Calculated properties

| compound | system | functional | remark | log10 of the net rate per site in s⁻¹ at 150 °C, for this reaction in the absence of competing ones | log10 of the net rate per site in s⁻¹ at 250 °C, for this reaction in the absence of competing ones | log10 of the net rate per site in s⁻¹ at 350 °C, for this reaction in the absence of competing ones | log10 of the net rate per site in s⁻¹ at 450 °C, for this reaction in the absence of competing ones |
|---|---|---|---|---|---|---|---|
| amorphous SiO<sub>2</sub> surface with an OH density of 4.1 nm⁻² | reaction Al(iBu)3 → AlC8H18* + C4H9* (Al(iBu)3 = triisobutylaluminium), 1.45 nm² cell, gas at 10 Pa | transition-state theory on r2SCAN+rVV10 | this method missed its lab check on sticking probabilities; one patch of a glass that a learned potential made; the product can fall back, so it assumes a further step that takes 1 s; the slab has a lower form; with estimated vibrations | -2.6 | -1.5 | -1.9 | -2.9 |